{"compound": "gaseous MoCl5(AsH3)", "system": "name: (arsine)pentachloromolybdenum", "method": "ωB97X-D3(BJ)", "min. Mo-Cl distance (centre to ligand) [Å]": 2.212, "longest Mo–Cl distance from the central atom to a ligand [Å]": 2.304, "Mo-As internuclear distance [Å]": 2.623, "smallest As–Mo–Cl valence angle [deg]": 76, "maximum As-Mo-Cl angle [deg]": 174, "smallest angle subtended at molybdenum by two bonded chlorine atoms [deg]": 87}
{"compound": "gaseous MoCl3(OiPr)2", "method": "PBE0-D3(BJ)", "shortest centre–ligand Mo–Cl bond length [Å]": 2.251, "longest center-to-ligand Mo-Cl distance [Å]": 2.376, "Mo-O bond length (central atom to ligand) [Å]": 1.802, "IAO atomic charge at the Mo centre [e]": 1.46, "Bader partial charge on the Mo centre [e]": 2.34}
{"compound": "gaseous MoCl3(NEtMe)⁺", "system": "doublet, cation of: trichloro(ethylmethylamido)molybdenum", "method": "ωB97X-D3(BJ)", "min. Mo-Cl distance (centre to ligand) [Å]": 2.178, "longest Mo–Cl distance from the central atom to a ligand [Å]": 2.196, "Mo-N internuclear distance [Å]": 1.818, "smallest angle subtended at molybdenum by two bonded chlorine atoms [deg]": 109, "largest Cl–Mo–Cl bond angle [deg]": 117, "smallest Cl–Mo–N valence angle [deg]": 104}
{"compound": "gaseous MoCl3(NH2)⁺", "system": "doublet, cation of: amidotrichloromolybdenum", "method": "ωB97X-D3(BJ)", "min. Mo-Cl distance (centre to ligand) [Å]": 2.167, "longest Mo–Cl distance from the central atom to a ligand [Å]": 2.174, "Mo-N internuclear distance [Å]": 1.840, "smallest angle subtended at molybdenum by two bonded chlorine atoms [deg]": 111, "largest Cl–Mo–Cl bond angle [deg]": 116, "θ(Cl–Mo–N) [deg]": 106}
{"compound": "gaseous MoCl3(NEtMe)⁻", "system": "quartet, anion of: trichloro(ethylmethylamido)molybdenum", "method": "ωB97X-D3(BJ)", "min. Mo-Cl distance (centre to ligand) [Å]": 2.349, "longest Mo–Cl distance from the central atom to a ligand [Å]": 2.411, "Mo-N internuclear distance [Å]": 1.941, "smallest angle subtended at molybdenum by two bonded chlorine atoms [deg]": 97, "largest Cl–Mo–Cl bond angle [deg]": 146, "smallest Cl–Mo–N valence angle [deg]": 97}
{"compound": "gaseous MoCl5(NHMe2)", "system": "name: pentachloro(dimethylamine)molybdenum", "method": "ωB97X-D3(BJ)", "min. Mo-Cl distance (centre to ligand) [Å]": 2.201, "longest Mo–Cl distance from the central atom to a ligand [Å]": 2.306, "Mo-N internuclear distance [Å]": 2.336, "smallest angle subtended at molybdenum by two bonded chlorine atoms [deg]": 87, "largest Cl–Mo–Cl bond angle [deg]": 164, "smallest Cl–Mo–N valence angle [deg]": 79}
{"compound": "gaseous MoCl5(OSiMe3)", "method": "PBE0-D3(BJ)", "shortest centre–ligand Mo–Cl bond length [Å]": 2.285, "longest center-to-ligand Mo-Cl distance [Å]": 2.328, "Mo-O bond length (central atom to ligand) [Å]": 1.787, "IAO atomic charge at the Mo centre [e]": 1.43, "Bader partial charge on the Mo centre [e]": 2.48}
{"compound": "gaseous MoCl3⁺", "system": "triplet, cation of: molybdenum trichloride", "method": "ωB97X-D3(BJ)", "min. Mo-Cl distance (centre to ligand) [Å]": 2.150, "longest Mo–Cl distance from the central atom to a ligand [Å]": 2.168, "smallest angle subtended at molybdenum by two bonded chlorine atoms [deg]": 115, "largest Cl–Mo–Cl bond angle [deg]": 130}
{"compound": "gaseous MoCl4(OiPr)", "system": "name: tetrachloro(isopropoxo)molybdenum", "method": "ωB97X-D3(BJ)", "min. Mo-Cl distance (centre to ligand) [Å]": 2.250, "longest Mo–Cl distance from the central atom to a ligand [Å]": 2.314, "Mo-O internuclear distance [Å]": 1.754, "smallest angle subtended at molybdenum by two bonded chlorine atoms [deg]": 87, "largest Cl–Mo–Cl bond angle [deg]": 170, "smallest Cl–Mo–O valence angle [deg]": 92}
{"compound": "gaseous MoCl5(SH)⁺", "system": "doublet, rearranged, cation of: pentachloro(sulfanyl)molybdenum", "method": "ωB97X-D3(BJ)", "shortest d(Mo–Cl) [Å]": 2.177, "Mo-S internuclear distance [Å]": 2.617}
{"compound": "gaseous MoCl5(SH)⁻", "system": "doublet, anion of: pentachloro(sulfanyl)molybdenum", "method": "ωB97X-D3(BJ)", "min. Mo-Cl distance (centre to ligand) [Å]": 2.311, "longest Mo–Cl distance from the central atom to a ligand [Å]": 2.381, "Mo-S internuclear distance [Å]": 2.311, "smallest angle subtended at molybdenum by two bonded chlorine atoms [deg]": 86, "largest Cl–Mo–Cl bond angle [deg]": 174, "smallest Cl–Mo–S valence angle [deg]": 84}
{"compound": "gaseous MoCl5⁺", "system": "singlet, cation of: molybdenum pentachloride", "method": "ωB97X-D3(BJ)", "min. Mo-Cl distance (centre to ligand) [Å]": 2.174, "longest Mo–Cl distance from the central atom to a ligand [Å]": 2.219, "smallest angle subtended at molybdenum by two bonded chlorine atoms [deg]": 90, "largest Cl–Mo–Cl bond angle [deg]": 180}
{"compound": "gaseous MoCl5(hmds)", "system": "hmds: bis(trimethylsilyl)amido", "method": "PBE0-D3(BJ)", "shortest centre–ligand Mo–Cl bond length [Å]": 2.306, "longest center-to-ligand Mo-Cl distance [Å]": 2.372, "Mo-N bond length (central atom to ligand) [Å]": 1.861, "IAO atomic charge at the Mo centre [e]": 1.33, "Bader partial charge on the Mo centre [e]": 2.31}
{"compound": "gaseous MoCl6⁻", "system": "doublet, anion of: molybdenum hexachloride", "method": "ωB97X-D3(BJ)", "min. Mo-Cl distance (centre to ligand) [Å]": 2.310, "longest Mo–Cl distance from the central atom to a ligand [Å]": 2.325, "smallest angle subtended at molybdenum by two bonded chlorine atoms [deg]": 89, "largest Cl–Mo–Cl bond angle [deg]": 180}
{"compound": "gaseous MoCl5(NMe3)", "system": "name: pentachloro(trimethylamine)molybdenum", "method": "ωB97X-D3(BJ)", "min. Mo-Cl distance (centre to ligand) [Å]": 2.236, "longest Mo–Cl distance from the central atom to a ligand [Å]": 2.315, "Mo-N internuclear distance [Å]": 2.417, "smallest angle subtended at molybdenum by two bonded chlorine atoms [deg]": 87, "largest Cl–Mo–Cl bond angle [deg]": 178, "smallest Cl–Mo–N valence angle [deg]": 83}
{"compound": "gaseous MoCl2(OH)⁻", "system": "quintet, anion of: dichloro(hydroxo)molybdenum", "method": "ωB97X-D3(BJ)", "min. Mo-Cl distance (centre to ligand) [Å]": 2.410, "longest Mo–Cl distance from the central atom to a ligand [Å]": 2.427, "Mo-O internuclear distance [Å]": 1.974, "Cl-Mo-Cl bond angle [deg]": 150, "smallest Cl–Mo–O valence angle [deg]": 90, "maximum Cl-Mo-O angle [deg]": 120}
{"compound": "gaseous MoCl5(NHMe)⁻", "system": "doublet, anion of: pentachloro(methylamido)molybdenum", "method": "ωB97X-D3(BJ)", "min. Mo-Cl distance (centre to ligand) [Å]": 2.330, "longest Mo–Cl distance from the central atom to a ligand [Å]": 2.390, "Mo-N internuclear distance [Å]": 1.905, "smallest angle subtended at molybdenum by two bonded chlorine atoms [deg]": 85, "largest Cl–Mo–Cl bond angle [deg]": 175, "smallest Cl–Mo–N valence angle [deg]": 85}
{"compound": "gaseous MoCl3(PMe3)2⁻", "system": "triplet, anion of: trichlorobis(trimethylphosphine)molybdenum", "method": "ωB97X-D3(BJ)", "min. Mo-Cl distance (centre to ligand) [Å]": 2.433, "longest Mo–Cl distance from the central atom to a ligand [Å]": 2.452, "min. Mo-P distance (centre to ligand) [Å]": 2.308, "longest Mo–P distance from the central atom to a ligand [Å]": 2.373, "smallest angle subtended at molybdenum by two bonded chlorine atoms [deg]": 92, "largest Cl–Mo–Cl bond angle [deg]": 171}
{"compound": "gaseous MoCl5⁻", "system": "triplet, anion of: molybdenum pentachloride", "method": "ωB97X-D3(BJ)", "min. Mo-Cl distance (centre to ligand) [Å]": 2.263, "longest Mo–Cl distance from the central atom to a ligand [Å]": 2.380, "smallest angle subtended at molybdenum by two bonded chlorine atoms [deg]": 90, "largest Cl–Mo–Cl bond angle [deg]": 180}
{"compound": "gaseous MoCl3(OMe)", "system": "name: trichloro(methoxo)molybdenum", "method": "ωB97X-D3(BJ)", "min. Mo-Cl distance (centre to ligand) [Å]": 2.246, "longest Mo–Cl distance from the central atom to a ligand [Å]": 2.255, "Mo-O internuclear distance [Å]": 1.823, "smallest angle subtended at molybdenum by two bonded chlorine atoms [deg]": 102, "largest Cl–Mo–Cl bond angle [deg]": 117, "smallest Cl–Mo–O valence angle [deg]": 107}